First-principles data

cubic TaCoSb in F-43m, neutral cobalt-on-tantalum antisite (Co(Ta)), 24-site supercell, all Δμ = 0 relative to the elemental phases / r2SCAN meta-GGA (remark: doubtful: it includes the strain energy of another functional's geometry) / energy of formation: -1.01 eV
GeSi3O8 in C2/m, neutral Si vacancy (site 1 of 2), 36-atom cell, from the pure elements / SCAN (remark: doubtful: it includes the strain energy of another functional's geometry) / energy of formation: 15.37 eV
tetragonal HfZr3O8 in I-42m, neutral zirconium monovacancy (V(Zr)) (site 1 of 2), 24-site supercell, all Δμ = 0 relative to the elemental phases / DFT (PBEsol) / energy of formation: 16.88 eV
monoclinic In5P4Sb in Cm, neutral phosphorus monovacancy (V(P)) (site 1 of 4), 30-site supercell, all Δμ = 0 relative to the elemental phases / PBE+D3(BJ) (remark: doubtful: it includes the strain energy of another functional's geometry) / energy of formation: 2.39 eV
C15 Laves phase BaPd2 in Fd-3m, neutral palladium monovacancy (V(Pd)), Ba-rich limit, 24-atom supercell / DFT-LDA (remark: doubtful: it includes the strain energy of another functional's geometry) / energy of formation: 0.84 eV
chalcopyrite MgSiP2, neutral silicon-on-phosphorus antisite (Si(P)), 32-site supercell, all Δμ = 0 relative to the elemental phases / revPBE (remark: doubtful: it includes the strain energy of another functional's geometry) / energy of formation: 2.15 eV
triclinic Y2InGaAl2N6 in P1, neutral nitrogen monovacancy (V(N)) (site 1 of 6), 36-site supercell, all Δμ = 0 relative to the elemental phases / PET-OMat-S (machine-learned potential) / energy of formation: 2.62 eV
Nb4CN3 in Fmm2, neutral N vacancy (site 2 of 2), 24-atom cell, from the pure elements / DFT (PBEsol) / energy of formation: 4.33 eV